First-principles data

According to r²SCAN+rVV10, Pca2₁ HfO₂ with Al on 12.5% and W on 6.25% of the cation sites (stress-free, one quasi-random Hf26Al4W2O64 cell, lowest unconstrained path found for polarization reversal in 32 formula units) has a volume per cation site (at the transition state) of 32.83 Å³ and a calculated band gap (at the transition state) of 2.6 eV.

According to r²SCAN+rVV10, wurtzite AlN with 16.7% Ca and 16.7% Zr on the cation sublattice ((0001) film at -1% biaxial strain, one quasi-random Al32Ca8Zr8N48 cell, uniform polarization reversal through the layered hexagonal structure) has a volume per cation site (at the transition state) of 22.07 Å³, a c/a ratio (at the transition state) of 1.454 and a calculated band gap (at the transition state) of 1.5 eV.